r2SCAN gives the (210) surface of MgFeIr2 (space group Fm-3m) a work function φ of 4.2 eV.
r2SCAN predicts that the NiAs-type PtSb (10-11) surface (space group P63/mmc) has a work function φ of 4.6 eV.